Simulation summary

When monoclinic Al2TaNbO8 [#8] is calculated with HSE06@PBE, the calculated band gap is 5.0 eV.
We ran PBE on tetragonal HfZrSi2O8 [#119] (-0.8% [100] uniaxial strain) and found that its calculated band gap is 4.6 eV.
We ran LDA on monoclinic Ge3Si5 [#8] (+1.5% [100] uniaxial strain) and found that its calculated band gap is 0.3 eV.
When orthorhombic MgCd3Te4 [#38] is calculated with HSE06@PBE, the calculated band gap is 1.6 eV.
When HfTiCr2N4 [P2/m] is calculated with PBEsol, the calculated band gap is 0.0 eV.
We ran PBE0 on cubic SrTiO3 [#221] (+2% equibiaxial strain in (110), other strain components zero) and found that its calculated band gap is 3.8 eV. Measurements on unstrained SrTiO3 (cubic perovskite, Pm-3m) find a band gap of 3.2 eV.
We ran PBE+D3(BJ) on Sb2SSeI2 [Pmn21] (+3.6% shear strain between [100] and [001]) and found that its calculated band gap is 1.4 eV.
We ran GW (G0W0 from PBE) on GaN [P-6m2] and found that its calculated band gap is 2.3 eV. Measurements on GaN (phase not stated) find a band gap of 3.4 eV (direct, approximate).